Simulation summary

MoO₂Cl₂ precursor or reactant on an unpassivated monoclinic ZrO₂(001) surface, molecular adsorption, coverage 0.93 nm⁻² | r2SCAN+rVV10 (remark: partly dissociated, with a bond stretched by over 18%; the surface is metastable, as it has a lower form; at best metastable, as a reacted form is lower in r2SCAN+rVV10; a bond of the surface opens) | Bader net charge on the adsorbed molecule or its fragments -0.42 e | vacuum energy level shift on adsorption 0.81 eV
amorphous oxide of In and Zn in the atomic ratio 1:5, O atom (bonded to 4 Zn at 1.93 to 2.07 Å), pristine, quenched model 5 | r2SCAN with semicore states (remark: such values missed their lab check; a learned potential made the glass) | ¹⁷O QCC (C_Q) 2.60 MHz
NbC (space group No. 225), Cd_{Nb}, chemical potentials bounded by the elemental phases or spontaneous vacancy formation, competing compounds not considered | optB86b-vdW on r2SCAN geometries (remark: not checked against measurements) | solution energy of Cd under Nb-rich conditions, relative to bulk Cd 4.29 eV | solution energy of Cd under C-rich conditions, relative to bulk Cd 4.17 eV
SiO₂(101) (α-cristobalite, 4.9 single silanols/nm²), band of the Si-O stretch of O bonded to Hf and Si (mixed with the Hf-O stretch of O bonded to Hf and Si; one mode per cell) at the reacting site after the step O-HfCl3* + H2Se → O-HfCl2(SeH)* + HCl (earlier: HfCl4 binds at O-H and loses Cl as HCl), cell area 1.6 nm² | HSE06-D3(BJ) (remark: the product may have lower forms) | mean bond distance of the stretching bonds 1.615 angstrom
thermal atomic layer deposition of Ir by sequential exposure of Ir(211) to (η⁵-C₅H₅)Ir(C₂H₄)₂ and O₂, doses: 10 Pa for 2 s then 100 Pa for 10 s, with 5 s purges | a mean-field microkinetic model on r2SCAN+rVV10//rev-vdW-DF2 (worse than guessing on published processes) (remark: this model missed its lab check; every site acts as a step edge in the model; the precursor already loosens a ligand as it lands; the model has no sink for the precursor's carbon, so any that stays limits growth; crowding rests on a rough rule; self-limited growth) | net Ir growth per cycle at 400 °C 3.3 atoms/nm²
encounter complex in the gas-phase protolytic reaction of W(OH)₃F₃ with H₂O yielding W(OH)₄F₂ and HF, total electron spin 0 | ωB97X-D3(BJ) | entropy minus the summed entropies of the isolated reactants, all at 1 bar and 298 K -133.7 J/(mol K) | length of the extra hydrogen-oxygen bond connecting the two reaction partners 1.62 angstrom | order of the additional hydrogen-oxygen bond between the two reacting species from Mayer analysis 0.17 | sum of Hirshfeld charges on the atoms of the first reactant -0.09 e
ruthenium (0001) (clean starting surface, added fluorine coverage 4.0 nm⁻²), recoil ejection of F from the surface, single trajectory, F bonded to 3 Ru atoms of the slab and 0.01 Å lower than the highest atom, given 4.32 eV of kinetic energy along the outward normal, 0.76 nm² supercell, T = 0 K | r2SCAN molecular dynamics (remark: the fragment may still share charge with the slab where its flight was stopped) | surface-normal KE of F (t = 8.33 fs) 3.52 eV | surface-normal KE of F (t = 18.15 fs) 2.32 eV | surface-normal KE of F (t = 28.22 fs) 1.54 eV | surface-normal KE of F (t = 43.21 fs) 1.03 eV | surface-normal KE of F (t = 60.78 fs) 0.82 eV
O-site Cl dopant in amorphous InGaZnO (In/Ga/Zn = 1/1/2) | HSE06 (relaxed in HSE06) (remark: a learned potential made the glass; not checked against measurements) | site-to-site standard deviation of the oxygen vacancy filling energy (from ½Cl₂, charge +2 → +1, E_F at the conduction band minimum) 0.81 eV
ZrN (space group No. 225), vacancy-mediated beryllium diffusion, occupying the N lattice site, associated with a missing N atom | PBEsol on r2SCAN geometries (remark: the same calculation in r2SCAN missed its lab check) | activation energy for diffusion with a frozen-in vacancy concentration 2.92 eV
splitting of surface-bound SiCl₃I into surface-bound SiCl₂I and one chlorine adatom on the silicon/titanium-terminated (131) face of C54 TiSi₂ (a-axis shortest, c-axis longest) | optB88-vdW//rev-vdW-DF2 (remark: the same calculation in rev-vdW-DF2 missed its lab check; an adsorbate has partly split; it probably has a faster way to split; further bonds break past the saddle) | activation energy from the adsorbed reactant 0.17 eV
oxygen-vacancy–chlorine complex near the interface of amorphous-HfO₂-capped monolayer WSe₂, d_int = 2.0 Å (in a-HfO₂, from interface #1) | r2SCAN+rVV10 (remark: one site in one model; the defect moves or rebonds away from this site; includes a wider rearrangement of the stack; a lower structure may be missing; not checked against measurements) | Cl binding energy vs. the free atom, positive when bound, E_F at the 1L-WSe₂ VBM 4.06 eV | Cl binding energy vs. the free atom, positive when bound, E_F at the 1L-WSe₂ mid-gap 4.76 eV | Cl binding energy vs. the free atom, positive when bound, E_F at the 1L-WSe₂ CBM 5.47 eV
bare Pt(111) slab, surface Pt atom (bonded to 9 Pt, and to N of the adsorbate; 0.1 Å above the adsorbate-free surface's top heavy atom; one of 2 alike) beside reacted SiH(NMe2)3 (split into C6H18N3Si (on Pt) and H (on Pt)), adsorbed at an areal density of 0.94/nm² | PBEsol ΔSCF on r2SCAN+rVV10 geometries (remark: its lab check passed, but had no case like this; other products may be lower) | Pt 4f7/2 BE (vs. E_F, one-point calibration to experiment) 71.26 eV | platinum 4f7/2 core-electron binding energy shift (ΔCEBE) from the same level in the substrate 0.20 eV
chlorinated monoclinic HfO₂(1̄11) with 2.3 terminal and 6.9 bridging Cl per nm², recoil ejection of Cl from the surface, outward normal impulse on the chlorine atom, bound to the surface via 3 hafnium neighbors and recessed 0.47 Å from the highest atom, 1.31 nm² simulation cell at 0 K | RPBE on r2SCAN geometries (remark: not checked against measurements) | ΔE for removal of neutral Cl to infinity (all atoms frozen) 4.39 eV
reaction Ni(CH2CHCH2)(Cp)* → Ni(CH2CCH2)(Cp)* + H* on Ni-terminated δ-Ni2Si(100) (axes b < a < c) precovered with 2.9 N(CH3)2 per nm², surface cell area 1.05 nm² | rev-vdW-DF2 (remark: the layer rearranges into a higher form than its reference, and a lower one may exist) | TS C···H distance (bond cleavage) 1.83 angstrom | absolute value of the transition-state imaginary frequency, frozen slab 505 1/cm | Q_ads^TS (Bader, net) -0.65 e | ZPE correction to the forward barrier -0.19 eV
4H-SiC, C_{Si}-Ga_{Si} complex, most stable geometry for each charge state | DD-r2SCAN (remark: not checked against measurements) | relaxation volume of the defect with charge 0 -5.5 Å3 | strain derivative of the formation energy in charge state 0 under tensile biaxial strain in the (001) plane 176 meV/% | strain sensitivity of the defect formation energy under [100] uniaxial tensile stress, signed minimum over orientations (q = 0) 29 meV/% | strain derivative of the defect formation energy for uniaxial stress along [100] (tensile strain positive), charge state 0, maximum over defect orientations 90 meV/%
a single Rh adatom on W(100) | transition-state theory on r2SCAN+rVV10 (remark: this method missed its lab check on barriers; the slab's magnetism may be an artefact; the prefactor is assumed, and may be tenfold off) | exchange frequency per pathway with a surface atom at 25 °C 3.9e-14 s⁻¹ | exchange frequency per pathway with a surface atom at 100 °C 5.7e-09 s⁻¹ | exchange frequency per pathway with a surface atom at 250 °C 0.0044 s⁻¹ | exchange frequency per pathway with a surface atom at 400 °C 8.0 s⁻¹
distorted form of the adsorbate-free c-TaN(100) surface, Ti atom (bonded to 4 Cl, and to N and 2 Ta of the surface) of intact adsorbed TiCl4, adsorbed at an areal density of 0.65/nm² | r2SCAN ΔSCF on r2SCAN+rVV10 geometries (remark: not checked against measurements; the thin slab distorts; the surface is metastable, as it has a lower form; the slab is probably too thin, so it may be 0.4 eV off; less sure for a transition metal in a compound) | work-function-corrected Ti 2p3/2 binding energy shift vs. Ti with 4 bonded Cl neighbours in TiCl₄ vapour (Φ of the adsorbate-free surface added) -7.20 eV | initial-state Ti 2p3/2 binding energy shift (vs. Ti bound to 4 Cl in gaseous TiCl₄, work function of the adsorbate-free surface added) -3.44 eV | final-state (FS) term of the Ti 2p3/2 CLS (ref. Ti bound to 4 Cl in TiCl₄ gas, adsorbate-free surface WF added) -3.76 eV
amorphous oxide of In and Zn in the atomic ratio 1:3, Zn atom (bonded to 4 O at 1.97 to 2.00 Å), pristine, quenched model 6 | LAK on r2SCAN geometries (remark: such values missed their lab check; a learned potential made the glass) | ⁶⁷Zn NMR quadrupolar coupling parameter C_Q 14.9 MHz
InAlP₂ (P-4m2) with 3.12% of the P sites occupied by Si (6.8×10²⁰ cm⁻³), ordered alloy host at its undoped r2SCAN lattice constants, with a periodic neutral impurity array | r²SCAN (remark: not checked against measurements) | mean lattice strain Δa/a on cell relaxation 0.127 % | stress-free strain along c 0.465 % | lattice strain perpendicular to the c axis upon cell relaxation -0.042 % | dopant lattice expansion coefficient β = (Δa/a)/N 1.87 Å3 | computed band gap change due to dopant-induced lattice strain alone -0.011 eV
amorphous In-Ga-Zn oxide (In:Ga:Zn = 2:1:3), O atom (bonded to 2 In and 1 Zn; 3.38 Å from the defect) at an O vacancy (charge 0; the missing O was bonded to 2 In and 1 Zn; nearest metals In at 1.7 Å, In at 2.2 Å, Zn at 2.4 Å, In at 3.0 Å and In at 3.1 Å) | r²SCAN (remark: such values missed their lab check; a learned potential made the glass) | ¹⁷O QCC (C_Q) 5.46 MHz | quadrupolar asymmetry parameter η_Q 0.68
the reaction SiH4* → SiH3* + H* on Si-terminated CoSi2(111) precovered with 3.4 acac per nm², 1.49 nm² cell, acac: acetylacetonate | harmonic transition-state theory on optB88-vdW//rev-vdW-DF2 (remark: the same calculation in rev-vdW-DF2 missed its lab check on clean surfaces' barriers; the surface itself rearranges; the layer rearranges into a lower form than its reference; the layer has a lower arrangement that the search missed; counts from the reactant's rearranged layer; the top may be too high, as its layer is in a higher form than the reactant's) | log10 k_fwd (s⁻¹) at 200 °C -2.7 | log10 k_fwd (s⁻¹) at 300 °C -0.5 | log10 k_fwd (s⁻¹) at 400 °C 1.1
non-crystalline In₂O₃, In atom (bonded to 5 O at 2.12 to 2.18 Å) (the lower in coupling of 2 such), pristine, quenched model 7 | r2SCAN with semicore states (remark: such values missed their lab check, which had only other elements; a learned potential made the glass) | ¹¹⁵In quadrupolar coupling constant C_Q 282 MHz
regular Si-O bond near the interface of HfO2/nitrided SiO2 on Si(001), 1.4 Å into the amorphous SiO2 from interface 2, the first interface of SiO2 with HfO2, total charge 0, reaction: among the atoms of Si-O + a free H atom, a step that breaks Hf-O and Hf-O and forms Hf-O, Hf-O, Hf-O and O-H | HSE (remark: one path at one site in one model; a more direct path may be much lower; the path may cross electronic states; may include a change elsewhere in the stack; not checked against measurements) | energy of the transition state relative to the neutral site alone and a free H atom 1.10 eV
the reaction AlI* + H* → Al* + HI* on Al/Cu-terminated θ-CuAl2(101) | harmonic transition-state theory on r2SCAN+rVV10//rev-vdW-DF2 (remark: the same calculation in rev-vdW-DF2 missed its lab check on barriers; only an estimate, as no saddle converged) | base-10 logarithm of the per-site forward rate constant in s⁻¹ at 200 °C and unit coverages -7.7 | base-10 logarithm of the per-site forward rate constant in s⁻¹ at 300 °C and unit coverages -4.0 | base-10 logarithm of the per-site forward rate constant in s⁻¹ at 400 °C and unit coverages -1.4 | lg(k_rev/s⁻¹) at 300 °C, site-normalised, unit coverages 10.1